wurtzite ZnO, complex formed by N incorporated on the O sublattice and N incorporated on the O sublattice (NO–NO), charge +1, spin 1/2, about C1 symmetry, nucleus: Zn with 3 O at 1.91 to 1.93 Å and 1 N at 2.10 Å, 2.1 Å from the atom with the most spin | DFT-HSE06 (remark: this charge is never the stable one; the isotropic part lacks core polarization) | ⁶⁷Zn isotropic hyperfine interaction A$_{iso}$: 18.7 MHz | ⁶⁷Zn anisotropic hyperfine constant b (A∥ = a + 2b): 3.03 MHz
Si in fcc Cu at the Σ = 11 symmetric tilt boundary, GB plane (113), rotation axis [1-10], area per solute atom of 0.85 nm² | RPBE (remark: the same calculation in r2SCAN missed its lab check) | E$_{seg}$,min (from a bulk Cu substitutional site, negative if bound): -0.06 eV
wet-etch step in which aqueous H$_2$PO$_4$⁻ breaks the Si-O bond of the SiO$_2$ cluster model Si(OSiH$_3$)$_3$-OH, with 3 extra explicit water molecules and 1 M etchant, via an associative route | PBE0-D3(BJ)/SMD//B3LYP-D4 (remark: this method missed its lab check; the change with temperature is unreliable) | base-10 logarithm of the per-bond Eyring rate in s⁻¹ at 80 °C and an etchant concentration of 1 mol L⁻¹: 3.5 | base-10 logarithm of the per-bond Eyring rate in s⁻¹ at 160 °C and an etchant concentration of 1 mol L⁻¹: 3.3
gaseous PPhCl2, name: dichloro(phenyl)phosphine | binary-encounter-Bethe (BEB) theory on Hartree-Fock orbitals with an ωB97M-V threshold (remark: not checked against measurements) | peak value of the total electron ionisation cross-section Q$_{ion}$: 21.1 Å² | incident electron energy at maximum ionization cross section: 72 eV